Relaxed structures from a DFT study of an O vacancy near the interface of SiO2 on the polar faces of 4H-SiC (model 3)

They can include metastable forms and reference structures, such as a clean host or a free molecule. Learned potentials proposed many of the starting structures, and made any amorphous part.

A periodic cell (C182H16O123Si238, charge +1, net moment 1 μB), relaxed in HSE06:
559
Lattice="10.6704 11.089 0 -11.524 11.089 0 -0.2774 0.1456 26.3739" pbc="T T T"
C 4.12 4.52 0.551
C 3.256 7.521 0.558
C 3.682 15.592 0.647
C 2.843 18.572 0.61
C 0.026 0.066 0.741
C 1.949 2.196 0.739
C -0.977 3.027 0.733
C 1.144 5.233 0.737
C -5.597 9.641 0.698
C 5.497 9.672 0.669
C -3.507 11.883 0.69
C 7.596 11.898 0.663
C -6.502 12.621 0.704
C 4.588 12.631 0.72
C -4.389 14.859 0.698
C 6.69 14.863 0.704
C -1.812 5.979 0.794
C -4.798 6.713 0.788
C 6.307 6.727 0.752
C 0.321 8.185 0.798
C -2.593 8.989 0.823
C 8.506 8.978 0.817
C -8.697 10.419 0.826
C 2.394 10.429 0.835
C -0.403 11.156 0.764
C 1.52 13.285 0.771
C -1.402 14.109 0.752
C 0.718 16.318 0.769
C -2.233 17.066 0.816
C -0.099 19.267 0.804
Si 2.86 5.762 1.231
Si -7.816 13.859 1.212
Si -1.335 1.278 1.275
Si 0.719 3.51 1.336
Si -2.26 4.254 1.329
Si -6.095 7.942 1.327
Si 5 7.962 1.278
Si -6.92 10.89 1.283
Si 4.172 10.901 1.288
Si -1.766 12.362 1.291
Si -4.798 13.124 1.324
Si 6.298 13.126 1.324
Si 3.275 13.849 1.267
Si -2.679 15.34 1.342
Si -5.682 16.085 1.29
Si 5.408 16.079 1.335
Si 2.427 16.835 1.295
Si -0.114 6.467 1.369
Si -3.079 7.213 1.357
Si 2.016 8.676 1.373
Si -0.879 9.456 1.418
Si -3.931 10.187 1.382
Si 7.171 10.195 1.352
Si 0.29 14.596 1.36
Si -0.539 17.554 1.388
Si -3.502 18.302 1.363
Si 1.595 19.755 1.38
Si -1.302 20.544 1.409
Si -9.906 11.644 1.615
Si 1.185 11.646 1.634
C -7.806 13.863 3.148
C 0.742 3.506 3.226
C -2.249 4.244 3.22
C 2.882 5.741 3.153
C -3.087 7.222 3.24
C -6.096 7.945 3.218
C 5.002 7.952 3.182
C 7.163 10.169 3.229
C -6.936 10.892 3.199
C 4.16 10.895 3.2
C -1.803 12.37 3.212
C 9.297 12.372 3.198
C -4.804 13.116 3.209
C 6.295 13.116 3.208
C 3.287 13.856 3.186
C 0.313 14.594 3.249
C -2.674 15.331 3.232
C -5.672 16.077 3.185
C 5.424 16.074 3.217
C 2.45 16.825 3.2
C -3.515 18.309 3.242
C -0.104 6.465 3.251
C 2.033 8.674 3.258
C -0.928 9.432 3.292
C -3.938 10.166 3.252
C -0.529 17.555 3.268
C 1.608 19.762 3.267
C -1.351 20.522 3.286
C -9.915 11.639 3.406
C 1.18 11.638 3.423
Si 2.456 4.011 3.812
Si -3.527 5.48 3.845
Si 4.578 6.224 3.815
Si 6.716 8.439 3.84
Si 5.87 11.39 3.843
Si -3.092 13.603 3.846
Si 8.008 13.603 3.837
Si 5.003 14.348 3.831
Si -6.095 14.353 3.813
Si 2.024 15.096 3.845
Si -3.956 16.568 3.84
Si 4.149 17.309 3.849
Si 0.307 1.8 3.901
Si -0.537 4.742 3.857
Si 1.607 6.949 3.858
Si -1.377 7.701 3.881
Si -4.381 8.436 3.858
Si -7.361 9.176 3.869
Si 3.737 9.174 3.853
Si 0.761 9.891 3.947
Si -2.225 10.658 3.88
Si 8.875 10.658 3.868
Si -5.231 11.392 3.852
Si -8.184 12.147 3.876
Si 2.911 12.142 3.893
Si -0.124 12.888 3.916
Si -0.965 15.832 3.875
Si 1.178 18.041 3.884
Si -1.803 18.792 3.885
Si 0.337 20.982 3.945
C 2.462 4.004 5.719
C -0.527 4.741 5.749
C -3.522 5.477 5.738
C 4.585 6.219 5.716
C 6.719 8.431 5.735
C 3.738 9.175 5.748
C -5.227 11.385 5.745
C 5.874 11.384 5.736
C -3.091 13.603 5.743
C 8.009 13.603 5.734
C -6.085 14.349 5.715
C 5.013 14.346 5.727
C 2.031 15.092 5.746
C -3.95 16.566 5.736
C 4.155 17.308 5.743
C 0.319 1.79 5.78
C 1.611 6.951 5.752
C -1.38 7.697 5.769
C -4.38 8.43 5.75
C -7.361 9.177 5.763
C 0.758 9.902 5.818
C 8.868 10.649 5.761
C -2.232 10.65 5.771
C -8.196 12.139 5.765
C 2.9 12.136 5.776
C -0.111 12.88 5.795
C -0.955 15.832 5.767
C 1.182 18.044 5.775
C -1.806 18.787 5.775
C 0.333 20.993 5.819
Si -4.804 13.114 6.35
Si 6.297 13.111 6.345
Si -5.661 16.075 6.343
Si 0.759 3.516 6.375
Si -2.233 4.244 6.352
Si 2.888 5.721 6.361
Si -0.095 6.465 6.378
Si -3.091 7.201 6.367
Si -6.087 7.939 6.378
Si 5.014 7.937 6.359
Si 2.041 8.668 6.397
Si -0.956 9.416 6.409
Si 7.157 10.149 6.363
Si -3.945 10.151 6.373
Si -6.929 10.897 6.384
Si 4.172 10.894 6.374
Si -9.913 11.645 6.4
Si 1.182 11.643 6.402
Si -1.815 12.376 6.388
Si 9.287 12.375 6.377
Si -7.784 13.866 6.361
Si 3.313 13.864 6.372
Si 0.328 14.605 6.393
Si -2.663 15.334 6.362
Si 5.437 16.074 6.352
Si 2.457 16.812 6.385
Si -0.524 17.556 6.397
Si -3.518 18.291 6.364
Si 1.612 19.762 6.417
Si -1.381 20.506 6.412
C -2.222 4.246 8.233
C -3.083 7.201 8.249
C 5.015 7.93 8.248
C -4.803 13.107 8.235
C 6.298 13.105 8.227
C -7.789 13.859 8.245
C -2.65 15.335 8.246
C -5.66 16.072 8.232
C 5.436 16.072 8.238
C -3.507 18.289 8.249
C 0.765 3.511 8.265
C 2.886 5.719 8.252
C -0.088 6.472 8.268
C -6.089 7.932 8.267
C 2.038 8.67 8.285
C -0.952 9.418 8.298
C -3.941 10.14 8.261
C 7.161 10.137 8.25
C -6.935 10.891 8.267
C 4.167 10.889 8.255
C -9.915 11.641 8.297
C 1.179 11.641 8.296
C -1.807 12.369 8.264
C 9.294 12.367 8.253
C 3.308 13.86 8.253
C 0.335 14.6 8.284
C 2.454 16.811 8.277
C -0.514 17.561 8.29
C 1.609 19.762 8.308
C -1.375 20.506 8.304
Si -3.937 3.751 8.827
Si -4.366 14.841 8.836
Si 2.043 2.281 8.913
Si -0.946 3.001 8.865
Si 4.155 4.485 8.878
Si 1.184 5.236 8.898
Si -1.795 5.976 8.87
Si -4.788 6.711 8.865
Si 6.311 6.708 8.859
Si 3.313 7.432 8.901
Si 0.332 8.191 8.927
Si -2.654 8.912 8.913
Si -5.653 9.656 8.885
Si 5.449 9.653 8.868
Si -8.638 10.4 8.922
Si 2.462 10.397 8.896
Si -0.535 11.144 8.923
Si 10.567 11.144 8.927
Si -3.514 11.87 8.863
Si 7.587 11.868 8.851
Si -6.52 12.624 8.87
Si 4.581 12.622 8.86
Si 1.616 13.369 8.916
Si -1.375 14.09 8.882
Si 3.727 15.577 8.888
Si 0.755 16.323 8.925
Si -2.222 17.065 8.884
Si 2.879 18.524 8.931
Si -3.076 20 8.914
Si -0.095 19.281 8.953
C -0.943 2.989 10.744
C -3.929 3.752 10.69
C -4.778 6.711 10.741
C -3.515 11.855 10.738
C 7.584 11.854 10.721
C 4.573 12.619 10.743
C -4.357 14.841 10.703
C -5.201 17.799 10.738
C 1.18 5.238 10.796
C -1.776 5.979 10.754
C 3.308 7.422 10.806
C 0.34 8.203 10.844
C -2.641 8.899 10.825
C -5.653 9.646 10.77
C 5.448 9.645 10.753
C -8.639 10.4 10.82
C 2.462 10.396 10.786
C -11.633 11.148 10.839
C -0.54 11.149 10.834
C -6.527 12.619 10.755
C -9.475 13.374 10.823
C 1.624 13.369 10.827
C -1.368 14.076 10.768
C -7.374 15.572 10.773
C 3.72 15.574 10.782
C 0.751 16.318 10.834
C -2.202 17.067 10.771
C 2.871 18.513 10.845
C -3.063 19.987 10.827
C -0.087 19.289 10.877
Si -2.209 4.243 11.299
Si -5.218 4.981 11.294
Si -4.8 13.107 11.279
Si 6.303 13.107 11.26
Si -2.639 15.333 11.315
Si -5.649 16.072 11.3
Si 0.743 3.515 11.401
Si -0.083 6.472 11.443
Si -3.072 7.152 11.424
Si -6.071 7.915 11.388
Si 5.028 7.914 11.368
Si 2.06 8.681 11.447
Si -3.94 10.134 11.379
Si 7.161 10.135 11.365
Si -6.922 10.888 11.393
Si 4.176 10.885 11.361
Si -9.915 11.647 11.438
Si 1.186 11.633 11.406
Si -1.852 12.378 11.43
Si 9.247 12.379 11.415
Si 0.32 14.59 11.427
Si -3.498 18.244 11.429
Si 2.876 5.696 11.454
Si -9.046 8.691 11.504
Si -0.947 9.427 11.487
Si -7.76 13.864 11.462
Si 3.342 13.864 11.451
Si 2.447 16.78 11.489
Si -0.512 17.558 11.476
Si -1.372 20.521 11.512
C -2.178 4.256 13.123
C -5.236 4.984 13.108
C -4.802 13.086 13.088
C 6.299 13.086 13.068
C -2.604 15.343 13.142
C -5.667 16.08 13.12
C 5.034 7.883 13.244
C 7.146 10.111 13.237
C 4.194 10.879 13.249
C 0.715 3.526 13.282
C -3.066 7.102 13.35
C -6.065 7.879 13.26
C -3.948 10.107 13.253
C -6.897 10.883 13.281
C 1.197 11.649 13.29
C -9.915 11.682 13.322
C 9.192 12.393 13.341
C 0.299 14.576 13.332
C 2.868 5.676 13.409
C -0.058 6.488 13.36
C -9.013 8.715 13.448
C 2.1 8.701 13.371
C -0.936 9.45 13.447
C -1.899 12.389 13.374
C -7.722 13.871 13.443
C 3.384 13.863 13.435
C -0.486 17.561 13.404
C -3.495 18.195 13.358
C 2.442 16.747 13.471
C -1.367 20.545 13.474
Si 5.905 11.422 13.734
Si 0.243 1.808 13.837
Si -2.805 2.654 13.837
Si 4.627 6.147 13.847
Si -4.35 8.349 13.83
Si 6.744 8.358 13.818
Si -5.187 11.422 13.772
Si -0.161 12.839 13.842
Si -0.575 4.768 13.886
Si -3.554 5.262 13.861
Si 3.863 9.156 13.923
Si -8.159 12.113 13.916
Si 2.943 12.111 13.855
Si -3.242 13.746 13.859
Si -5.873 14.391 13.878
Si 5.24 14.387 13.867
Si -0.995 15.828 13.905
Si -3.985 16.356 13.872
Si 4.219 17.227 13.858
Si 2.397 3.919 14.022
Si 1.653 6.989 13.999
Si -1.379 7.676 13.991
Si -7.234 9.16 13.966
Si 0.822 9.944 13.972
Si -2.31 10.649 13.985
Si 8.782 10.664 13.976
Si -1.81 18.769 14.014
Si -10.292 9.998 14.068
Si 1.985 14.966 14.064
Si 1.222 18.077 14.06
C -3.925 3.724 15.081
C -4.363 14.823 15.097
O 5.994 11.64 15.349
O 0.08 1.923 15.447
O 6.689 8.282 15.442
O -5.024 11.65 15.386
O -0.867 4.88 15.524
O -6.202 5.949 15.464
O 4.795 5.995 15.468
H -1.389 7.664 15.473
O -4.372 8.258 15.454
O -8.102 11.929 15.539
O 2.968 11.982 15.515
O -0.182 12.744 15.481
H -1.84 18.733 15.497
O 1.762 7.221 15.633
O -6.851 9.138 15.595
O 4.202 9.185 15.58
O 1.102 10.099 15.644
O -2.604 10.645 15.622
O 8.449 10.692 15.606
O -1.233 15.807 15.552
O 2.065 3.666 15.658
O -10.104 10.266 15.71
O 1.688 14.563 15.73
O 1.308 18.255 15.705
H -3.918 3.718 16.164
H -4.364 14.818 16.182
Si -3.945 11.08 16.445
Si 7.102 11.131 16.407
Si 1.02 2.693 16.505
Si -5.523 8.747 16.479
Si 5.549 8.783 16.467
Si 2.101 11.05 16.451
Si 0.637 13.6 16.545
Si -9.147 11.278 16.587
Si -0.561 4.948 17.112
Si -6.333 6.059 17.056
Si 4.676 6.112 17.063
Si -0.922 15.851 17.132
Si 1.832 6.879 17.21
O 6.298 9.988 17.249
O -4.773 9.945 17.268
O -9.827 12.571 17.314
Si 1.46 17.803 17.252
O 7.459 12.36 17.37
O 0.049 3.503 17.512
O 0.582 5.974 17.52
O 3.152 6.035 17.542
O -5.841 7.539 17.5
O 5.229 7.582 17.494
O -3.525 12.229 17.48
O 1.22 12.237 17.468
O -0.356 14.365 17.541
O 0.277 16.796 17.542
O 2.81 16.971 17.483
O -6.073 15.982 17.748
O -8.425 10.547 17.818
O 2.79 10.568 17.84
O 5.15 15.961 17.764
O -1.746 5.53 18.061
O -2.101 16.438 18.064
O 1.744 8.078 18.306
O 1.382 18.888 18.443
O -4.538 14.236 18.849
Si 1.78 11.305 18.9
Si -3.924 12.75 18.934
Si 7.174 12.764 18.884
O 6.659 14.29 19.022
Si -5.849 15.141 19.102
Si 5.363 15.238 19.186
O -0.619 7.767 19.387
Si -8.592 10.549 19.427
O -1.015 18.65 19.429
Si -1.481 6.372 19.453
O 0.806 10.167 19.497
O 6.047 11.793 19.538
O -7.108 14.199 19.47
Si -1.814 17.228 19.479
Si 0.824 8.487 19.583
O 4.076 14.334 19.6
O -4.99 11.776 19.675
O 8.556 12.577 19.698
Si 0.459 19.285 19.729
O -10.009 9.813 19.8
O -2.561 12.785 19.811
O -7.338 9.653 19.944
O 2.335 12.369 19.929
O -2.944 6.813 19.952
O -8.571 12.047 20.066
O -3.272 17.508 20.07
O -5.073 5.277 20.308
O -5.582 16.185 20.299
O -0.965 16.192 20.404
O -0.725 5.345 20.464
O -5.266 7.926 20.507
Si -7.747 13.311 20.675
Si 3.38 13.386 20.709
Si -4.327 6.64 20.757
O 6.132 7.705 20.756
Si 4.952 8.787 20.928
Si -4.659 17.376 20.862
O 1.391 8.085 21.055
Si -6.374 8.977 21.05
Si 5.803 11.673 21.14
O 0.902 18.757 21.204
Si -5.302 11.737 21.278
Si 8.592 12.717 21.303
Si -2.542 12.85 21.421
O 4.453 12.483 21.49
O -1.622 3.118 21.648
O 5.62 10.135 21.576
O -6.566 12.684 21.593
O -8.609 14.31 21.601
O -5.577 10.214 21.747
Si -0.779 4.47 21.826
O 7.082 12.384 21.844
O 2.598 14.237 21.803
O 3.838 8.178 21.93
O -2.17 14.342 21.881
Si -1.115 15.56 21.882
O 2.543 5.877 21.956
O 9.594 11.654 21.971
O -1.463 11.818 22.027
O -3.999 12.397 21.98
O -7.314 8.147 22.058
O 2.283 16.817 22.14
Si 2.408 7.478 22.192
O -3.965 6.458 22.322
Si 2.006 18.401 22.334
O 0.667 4.144 22.441
O -4.35 17.02 22.401
Si 2.265 4.378 22.523
O 0.288 15.09 22.491
Si 1.864 15.362 22.689
O -1.731 16.691 22.846
O -1.578 5.331 22.909
O -2.398 9.724 23.293
O -2.677 20.599 23.28
Si -2.9 6.03 23.447
Si 9.483 10.993 23.432
Si -1.645 11.143 23.479
Si -3.183 16.909 23.49
O 2.007 7.771 23.769
O 1.589 18.699 23.904
O 2.817 4.284 24.059
O -11.244 11.088 24.101
O -0.171 11.102 24.133
O -2.338 7.331 24.205
O 2.243 15.29 24.266
O -3.058 18.26 24.332
Si -3.014 8.755 24.432
O 8.516 11.804 24.419
Si -3.478 19.786 24.428
O 6.44 8.768 24.481
O -2.548 12.029 24.478
O -3.573 5.131 24.578
O -4.61 8.557 24.578
O -6.115 15.48 24.591
O -3.495 15.755 24.555
O 4.026 6.509 24.707
O -7.106 9.065 24.707
O 3.941 9.207 24.665
O -5.104 11.024 24.673
O 5.856 11.246 24.694
O -4.631 13.452 24.721
O 6.884 13.633 24.665
O 4.781 15.084 24.674
O 3.652 17.458 24.784
Si 3.96 4.922 25.046
Si 3.133 7.834 25.002
Si -7.916 7.704 25.082
Si -5.687 9.619 25.226
Si 5.357 9.774 25.185
Si -3.987 12.078 25.218
Si 7.141 12.136 25.184
Si -4.73 14.958 25.224
Si 6.293 15.001 25.234
Si 3.472 15.884 25.161
Si -10.713 11.506 25.559
Si 0.376 11.511 25.587
O 1.355 1.987 25.713
O 0.932 13.073 25.745
O -2.539 9.426 25.814
O -9.367 10.569 25.792
O 1.717 10.567 25.802
O -2.944 20.421 25.804
H -1.224 3.198 26.01
H 0.796 5.368 26.014
H 6.06 6.879 26.031
H -6.754 12.743 25.98
H 4.31 12.767 25.997
H -1.645 14.285 26.029
H 0.391 16.455 26.046
H -2.06 6.144 26.078
H -5.057 6.85 26.068
H 0.038 8.346 26.076
H -2.475 17.226 26.103
H -0.376 19.418 26.081
